Computed values

PET-OMAD-S (machine-learned potential) predicts that ZrTi5AlSb2 (Amm2) has a bulk modulus of 111 GPa. DFT (r2SCAN) gives PbSnZnSe3 (I4mm) (at 1 GPa) a calculated bandgap energy of 0.00 eV.